otherwise clean GaAs(001)-β2(2×4) surface, reaction AsH3(g) + Cl* → AsH2* + HCl(g) (exchange with a surface group; the molecule's H atom bonds to the surface group's Cl atom, and the rest of the molecule stays on the surface) at a surface Ga atom at the trench's edge, co-adsorbed H on an adjacent As, slab supercell with 2.55 nm² surface area per side; transition-state theory on ωB97M-V//r²SCAN+rVV10 (remark: not checked against measurements); log10 of the rate of crossing the barrier in s⁻¹ (from the gas at 1 Torr, per free site, 400 °C) -7.6; log10 of the rate of crossing the barrier in s⁻¹ (from the gas at 1 Torr, per free site, 550 °C) -5.6; log10 of the rate of crossing the barrier in s⁻¹ (from the gas at 1 Torr, per free site, 700 °C) -4.2; log10 of the rate constant of crossing the barrier in s⁻¹ (from the adsorbed state, 400 °C) -2.4; log10 of the rate constant of crossing the barrier in s⁻¹ (from the adsorbed state, 550 °C) 0.4; log10 of the rate constant of crossing the barrier in s⁻¹ (from the adsorbed state, 700 °C) 2.4
otherwise adsorbate-free InN(11-20) surface, reaction H2(g) + CH3* → H* + CH4(g) (exchange with a surface group; the molecule's H atom bonds to the surface group's C atom, and the rest of the molecule stays on the surface) at a surface In atom, co-adsorbed H on an adjacent N, slab supercell with 1.40 nm² surface area per side; transition-state theory on RPBE//r²SCAN+rVV10 (remark: not checked against measurements); log10 of the rate of crossing the barrier in s⁻¹ (from the gas at 1 Torr, per free site, 400 °C) -7.3; log10 of the rate of crossing the barrier in s⁻¹ (from the gas at 1 Torr, per free site, 550 °C) -5.4; log10 of the rate of crossing the barrier in s⁻¹ (from the gas at 1 Torr, per free site, 700 °C) -4.0
1 ML F on diamond(111), i.e. one F atom per top-layer C atom, etch step (*C)3CF + HF(g) → (*C)2CF2 + *CH (HF breaking the C-C back bond), simulation cell of 0.88 nm²; transition-state theory on r²SCAN+rVV10 (remark: this method missed its lab check on barriers); log10 of the rate of crossing the barrier in s⁻¹ (from the gas at 1 Torr, per free site, 25 °C) -162.3; log10 of the rate of crossing the barrier in s⁻¹ (from the gas at 1 Torr, per free site, 250 °C) -91.6; log10 of the rate of crossing the barrier in s⁻¹ (from the gas at 1 Torr, per free site, 600 °C) -54.0; log10 of the rate constant of crossing the barrier in s⁻¹ (from the adsorbed state, 25 °C) -155.8
otherwise H-saturated 3C-SiC(001)-2×1 slab, reaction H(g) + Cl* → HCl(g) (abstraction by a radical) at a surface Si atom, co-adsorbed H on an adjacent Si, slab supercell with 1.52 nm² surface area per side; transition-state theory on rev-vdW-DF2//r²SCAN+rVV10 (remark: r2SCAN+rVV10 missed its lab check on barriers); log10 of the rate of crossing the barrier in s⁻¹ (from the gas at 1 Torr, per free site, 1100 °C) 5.1; log10 of the rate of crossing the barrier in s⁻¹ (from the gas at 1 Torr, per free site, 1350 °C) 5.2; log10 of the rate of crossing the barrier in s⁻¹ (from the gas at 1 Torr, per free site, 1600 °C) 5.3
2×2 Al-adatom reconstruction of clean AlN(0001), reaction Si2H6(g) → SiH3* + SiH3* (dissociative adsorption; SiH3 goes to the Al adatom and SiH3 to the Al rest atom) at an adatom and the nearest rest atom (bare Al and bare Al), in-plane supercell area of 1.00 nm²; transition-state theory on r²SCAN+rVV10 (remark: this method missed its lab check on barriers; one fragment hasn't reached its own site; the saddle may be that of another motion); log10 of the rate of crossing the barrier in s⁻¹ (from the gas at 1 Torr, per free site, 1100 °C) 4.1; log10 of the rate of crossing the barrier in s⁻¹ (from the gas at 1 Torr, per free site, 1350 °C) 3.8; log10 of the rate of crossing the barrier in s⁻¹ (from the gas at 1 Torr, per free site, 1600 °C) 3.6; log10 of the rate constant of crossing the barrier in s⁻¹ (from the adsorbed state, 1100 °C) 11.9; log10 of the rate constant of crossing the barrier in s⁻¹ (from the adsorbed state, 1350 °C) 12.0; log10 of the rate constant of crossing the barrier in s⁻¹ (from the adsorbed state, 1600 °C) 12.0
a-SiO2 with 4.1 F/nm², ligand transfer F* + Ga(CH3)3 → CH3* + GaF(CH3)2, which hands CH3 to a top Si atom (originally bonded to 3 O and 1 F), surface area of 1.45 nm² per cell; transition-state theory on ωB97M-V//r²SCAN+rVV10 (remark: r2SCAN+rVV10 missed its lab check on barriers; one patch of a glass that a learned potential made; the surface is metastable, as it has a lower form); log10 of the rate of crossing the barrier in s⁻¹ (from the gas at 1 Torr, per free site, 150 °C) -11.2; log10 of the rate of crossing the barrier in s⁻¹ (from the gas at 1 Torr, per free site, 250 °C) -9.3; log10 of the rate of crossing the barrier in s⁻¹ (from the gas at 1 Torr, per free site, 350 °C) -7.9; log10 of the rate constant of crossing the barrier in s⁻¹ (from the adsorbed state, 150 °C) -6.4; log10 of the rate constant of crossing the barrier in s⁻¹ (from the adsorbed state, 250 °C) -3.2; log10 of the rate constant of crossing the barrier in s⁻¹ (from the adsorbed state, 350 °C) -1.0
Si0.5Ge0.5(100), each dimer Si-OH/Ge-H, with the orientation alternating between the two sides of the row, reaction O-H* + ZnEt2 → O-ZnEt* + C2H6 (first ligand exchange), A = 1.22 nm² per surface cell; transition-state theory on r²SCAN+rVV10 (remark: this method missed its lab check on barriers; one random arrangement of the alloy); log10 of the rate of crossing the barrier in s⁻¹ (from the gas at 1 Torr, per free site, 100 °C) 0.6; log10 of the rate of crossing the barrier in s⁻¹ (from the gas at 1 Torr, per free site, 200 °C) 0.4; log10 of the rate of crossing the barrier in s⁻¹ (from the gas at 1 Torr, per free site, 300 °C) 0.3; log10 of the rate of crossing the barrier in s⁻¹ (from the gas at 1 Torr, per free site, 400 °C) 0.3; log10 of the rate constant of crossing the barrier in s⁻¹ (from the adsorbed state, 100 °C) 3.2; log10 of the rate constant of crossing the barrier in s⁻¹ (from the adsorbed state, 200 °C) 5.2
bare NiO(100), etch step CF3I(g) → CF3 (near the surface, with no covalent bond to it) + I (on 2 Ni) (CF3I breaking its C-I bond), 1.38 nm² cell; transition-state theory on RPBE//r²SCAN+rVV10 (remark: not checked against measurements; a structure isn't fully relaxed; no Hubbard U); log10 of the rate of crossing the barrier in s⁻¹ (from the gas at 1 Torr, per free site, 25 °C) -18.5; log10 of the rate of crossing the barrier in s⁻¹ (from the gas at 1 Torr, per free site, 250 °C) -9.7; log10 of the rate of crossing the barrier in s⁻¹ (from the gas at 1 Torr, per free site, 600 °C) -4.8
β-Si3N4(0001) with 6.0 NH2 and 6.0 NH per nm², etch step (*N)2(*NH)ZrF + HF(g) → (*N)2ZrF2···*NH2 (HF adding across the Zr-N back bond (to *NH); Zr in place of the reacting Si atom; the site also has a dative bond to *NH), 1.50 nm² cell; transition-state theory on RPBE//r²SCAN+rVV10 (remark: r2SCAN+rVV10 missed its lab check on barriers); log10 of the rate of crossing the barrier in s⁻¹ (from the gas at 1 Torr, per free site, 250 °C) -0.3; log10 of the rate of crossing the barrier in s⁻¹ (from the gas at 1 Torr, per free site, 600 °C) 1.1; log10 of the rate constant of crossing the barrier in s⁻¹ (from the adsorbed state, 25 °C) 0.6; log10 of the rate constant of crossing the barrier in s⁻¹ (from the adsorbed state, 250 °C) 6.1; log10 of the rate constant of crossing the barrier in s⁻¹ (from the adsorbed state, 600 °C) 9.0
θ-TaN(0001) terminated by a full layer of NH at the sites of the next N layer, reaction N-TaCl4* + H → N-TaCl3* + HCl (ligand's removal by a hydrogen atom; following N-H* + TaCl5 → N-TaCl4* + HCl; the grafted Ta is bonded to one N of the surface), A = 0.89 nm² per surface cell; transition-state theory on r²SCAN+rVV10 (remark: not checked against measurements; its electronic state is in doubt); log10 of the rate of crossing the barrier in s⁻¹ (from the gas at 1 Torr, per free site, 100 °C) 5.0; log10 of the rate of crossing the barrier in s⁻¹ (from the gas at 1 Torr, per free site, 200 °C) 5.1; log10 of the rate of crossing the barrier in s⁻¹ (from the gas at 1 Torr, per free site, 300 °C) 5.1; log10 of the rate of crossing the barrier in s⁻¹ (from the gas at 1 Torr, per free site, 400 °C) 5.2
hydroxylated m-HfO2(-111) with 2.3 terminal and 2.3 bridging OH groups per nm², reaction Co(CO)3(NO) → Co(CO)2(NO)* + CO (neutral ligand's displacement), A = 1.31 nm² per surface cell; transition-state theory on RPBE//r²SCAN+rVV10 (remark: not checked against measurements; a higher saddle may lie on the way); log10 of the rate of crossing the barrier in s⁻¹ (from the gas at 1 Torr, per free site, 100 °C) -24.3; log10 of the rate of crossing the barrier in s⁻¹ (from the gas at 1 Torr, per free site, 200 °C) -19.1; log10 of the rate of crossing the barrier in s⁻¹ (from the gas at 1 Torr, per free site, 300 °C) -15.6; log10 of the rate of crossing the barrier in s⁻¹ (from the gas at 1 Torr, per free site, 400 °C) -13.1
β-phase Ga2O3(010) surface after hydroxylation, with areal densities of 5.8 nm⁻² for terminal OH and 5.8 nm⁻² for bridging OH, reaction OH* + H2S → SH* + H2O (surface group's replacement), A = 1.37 nm² per surface cell; transition-state theory on rev-vdW-DF2//r²SCAN+rVV10 (remark: not checked against measurements; the barrier may be largely the molecule's release from another site; the products lie above the transition state); log10 of the rate of crossing the barrier in s⁻¹ (from the gas at 1 Torr, per free site, 100 °C) 4.0; log10 of the rate of crossing the barrier in s⁻¹ (from the gas at 1 Torr, per free site, 200 °C) 3.5; log10 of the rate of crossing the barrier in s⁻¹ (from the gas at 1 Torr, per free site, 300 °C) 3.2; log10 of the rate of crossing the barrier in s⁻¹ (from the gas at 1 Torr, per free site, 400 °C) 3.1; log10 of the rate constant of crossing the barrier in s⁻¹ (from the adsorbed state, 100 °C) 8.8; log10 of the rate constant of crossing the barrier in s⁻¹ (from the adsorbed state, 200 °C) 9.6
HfF4 (100), ligand transfer F* + SiBr4 → Br* + SiFBr3, which hands Br to a top Hf atom (originally bonded to 6 F), surface area of 1.52 nm² per cell; transition-state theory on rev-vdW-DF2//r²SCAN+rVV10 (remark: r2SCAN+rVV10 missed its lab check on barriers); log10 of the rate of crossing the barrier in s⁻¹ (from the gas at 1 Torr, per free site, 150 °C) -7.1; log10 of the rate of crossing the barrier in s⁻¹ (from the gas at 1 Torr, per free site, 250 °C) -5.8; log10 of the rate of crossing the barrier in s⁻¹ (from the gas at 1 Torr, per free site, 350 °C) -4.9; log10 of the rate constant of crossing the barrier in s⁻¹ (from the adsorbed state, 150 °C) 1.6; log10 of the rate constant of crossing the barrier in s⁻¹ (from the adsorbed state, 250 °C) 3.6; log10 of the rate constant of crossing the barrier in s⁻¹ (from the adsorbed state, 350 °C) 4.9
clean Ge(001)-(2×1), reaction AsH3(g) → AsH2* + H* (dissociative adsorption; AsH2 goes to the Ge atom and H to the P atom) at the two atoms of one dimer (bare Ge and bare P), A = 2.56 nm² per surface cell; transition-state theory on HSE06-D3(BJ)//r²SCAN+rVV10 (remark: r2SCAN+rVV10 missed its lab check on barriers; its electronic state is in doubt); log10 of the rate of crossing the barrier in s⁻¹ (from the gas at 1 Torr, per free site, 300 °C) 2.8; log10 of the rate of crossing the barrier in s⁻¹ (from the gas at 1 Torr, per free site, 400 °C) 2.8; log10 of the rate of crossing the barrier in s⁻¹ (from the gas at 1 Torr, per free site, 500 °C) 2.8
β-ZrF4(100) with one added ZrF4 unit, ligand transfer F* + SiCl4 → Cl* + SiFCl3, which hands Cl to the added Zr atom (originally bonded to 6 F; already with 2 Cl in place of as many F), 1.54 nm² cell; transition-state theory on ωB97M-V//r²SCAN+rVV10 (remark: r2SCAN+rVV10 missed its lab check on barriers; the products lie above the transition state); log10 of the rate of crossing the barrier in s⁻¹ (from the gas at 1 Torr, per free site, 150 °C) -2.4; log10 of the rate of crossing the barrier in s⁻¹ (from the gas at 1 Torr, per free site, 250 °C) -1.9; log10 of the rate of crossing the barrier in s⁻¹ (from the gas at 1 Torr, per free site, 350 °C) -1.6; log10 of the rate constant of crossing the barrier in s⁻¹ (from the adsorbed state, 150 °C) 2.1; log10 of the rate constant of crossing the barrier in s⁻¹ (from the adsorbed state, 250 °C) 3.9; log10 of the rate constant of crossing the barrier in s⁻¹ (from the adsorbed state, 350 °C) 5.1
adsorbate-free rutile GeO2(110), etch step CF4(g) → CF3 (on 1 O) + F (on 1 Ge) (CF4 breaking its C-F bond), simulation cell of 1.07 nm²; transition-state theory on r²SCAN+rVV10 (remark: not checked against measurements; sensitive to the slab's thickness); log10 of the rate of crossing the barrier in s⁻¹ (from the gas at 1 Torr, per free site, 25 °C) -23.2; log10 of the rate of crossing the barrier in s⁻¹ (from the gas at 1 Torr, per free site, 250 °C) -12.4; log10 of the rate of crossing the barrier in s⁻¹ (from the gas at 1 Torr, per free site, 600 °C) -6.5; log10 of the rate constant of crossing the barrier in s⁻¹ (from the adsorbed state, 25 °C) -19.6; log10 of the rate constant of crossing the barrier in s⁻¹ (from the adsorbed state, 250 °C) -6.1; log10 of the rate constant of crossing the barrier in s⁻¹ (from the adsorbed state, 600 °C) 1.1